DFT results

Crystal & Symmetry & System & Theory & Valence band maximum below the vacuum level [eV] \\
\hline
CaLu2O4 & Pnma & (001)-oriented surface & r²SCAN & 5.60 \\